TiPd5In4 (P4/mmm) by DFT (r2SCAN) → mean Ti Bader volume 9.8 Å³, mean Pd Bader volume 18.9 Å³, mean In Bader volume 16.7 Å³
CuCo5Se8 (F-43m) by DFT (r2SCAN) → local magnetic moment on Cu -0.04 μB
Pd5InTe (P4/mmm) by DFT (r2SCAN) → calculated energy band gap 0.00 eV
NH4Li(NH3)4PNH2S3·NH3 (P-1) by r2SCAN+rVV10 → electric field gradient Vzz at Li -0.049 ×10²¹ V/m², EFG asymmetry parameter η at the Li site 0.83, Li quadrupolar coupling magnitude 0.047 MHz, highest NQR transition frequency for Li 0.026 MHz, electric field gradient Vzz at P -1.46 ×10²¹ V/m², EFG asymmetry parameter η at the P site 0.86
La2Ni16Cu (R3m) by DFT (r2SCAN) → atomic volume 12.8 Å³ per atom
MgPt6Sn (P4/mmm), Mössbauer hyperfine parameters of 119Sn by DFT (r2SCAN) → δ(Sn) relative to CaSnO3 or SnO2 1.51 mm/s, Mössbauer quadrupole splitting of tin -0.13 mm/s, electric field gradient Vzz at Sn 1.57 ×10²¹ V/m², EFG asymmetry parameter η at the Sn site 0.00
CaMg2Ga (P4/nmm) by DFT (r2SCAN) → interband ε2 at 3 eV 4.7, interband ε2 at 5 eV 3.2
La2Rh3ZnSi4 (P-4m2) by DFT (r2SCAN) → 3d-projected electron count per Zn site in the occupied bands 9.9, centroid of the occupied Zn 3d PDOS (EF = 0) -7.54 eV, 3p-projected electron count per Si site in the occupied bands 2.9, centroid of the occupied Si 3p PDOS (EF = 0) -3.23 eV